Simulation summary

Mn2HfTeO8 in Cmmm, no spin; mBEEF (remark: doubtful: this method may have relaxed the cell to another structure than the given one); ΔE vs. FM start 1814 meV per Mn atom
Sc3GeN in Pm-3m; HSE06; mean atomic volume 16.3 Å3/atom
8H-ZnS in P63mc; DSH; calculated electronic band gap 3.83 eV; vs experimental value: band gap = 3.83 eV (8H)
LiLa2FeO6 in R-3; MACE-MPA-0 (machine-learned potential) (remark: not the ground state); mean atomic volume 11.9 Å3/atom
ScOI in C2/m; LDA; CBM effective mass 1.41 m_0
Sr2Cu2O5 in Pbam, uniaxial strain ∥ [100]: +1.2%; GGA-PBEsol; mean atomic volume 12.2 Å3/atom
MoReS2Te2 in Imm2; GGA-PBEsol; DOS near E_F (about ±0.4 eV) 0.421 states/eV per atom
CuMoSe3Te in Pm; HSE06; calculated electronic band gap 0.00 eV
C16H24Br4CuN2 in C2; HSE06+D3 (remark: doubtful); hole eff. mass (directional harmonic avg.) 5.409 m_0
Sn4C3O in R-3m; r²SCAN; crystallographic density D_x 7.775 g/cc; nearest-neighbor distance averaged over all atoms 2.356 angstrom; lattice parameter a 3.420 angstrom; c-axis length 33.34 angstrom; average distance from the Sn site to its 6 nearest neighbors 2.417 angstrom
C2Cl4N3As in Cmcm; LDA (remark: doubtful); hole eff. mass (directional harmonic avg.) 2.035 m_0
ZrCuGe in I4/mmm; OFR2; ΔH_f -0.63 eV per atom
Y6ScInN8 in C2/m, (001) in-plane biaxial strain of +1%; r²SCAN; lattice parameter a 22.46 angstrom; b lattice parameter 3.450 angstrom; c-axis length 5.895 angstrom; crystallographic density D_x 5.879 g/cc; nearest-neighbor distance averaged over all atoms 2.399 angstrom; minimum distance from Sc to its nearest neighbors 2.343 angstrom
Ag2CdGeSSe3 in Amm2; PET-OMAD-S (machine-learned potential); ΔH_f -0.27 eV per atom
Ir5CoAl4 in P4/mmm, (001) in-plane biaxial strain of -0.5%; PBEsol+DMFT; calculated electronic band gap 0.00 eV
Cd2SnSeTe2 in Immm; GGA-PBEsol (remark: without LO-TO splitting); highest phonon wavenumber at q = 0 (without LO–TO splitting) 132 cm^-1